Calculated properties

Compound & Space group & Method & Enthalpy of formation [eV/atom] \\
\hline
MnCoGe & P63/mmc & DFT-LDA & -0.2 \\
CoTeS & Pmn2$_1$, no. 31 & BEEF-vdW & -0.2 \\